Computed values

Crystal; Symmetry; System; Theory; S (900 K, doping 1e+18 cm⁻³) [μV/K]; S (900 K, doping 1e+19 cm⁻³) [μV/K]; S (900 K, doping 1e+20 cm⁻³) [μV/K]
MgHg2Se2S; Cmc21, No. 36; negative charge carriers (e⁻); HSE06 + spin-orbit coupling; -378; -193; -67
AgP3O8; C2/m, No. 12; negative charge carriers (e⁻); r2SCAN + spin-orbit coupling; -563; -366; -180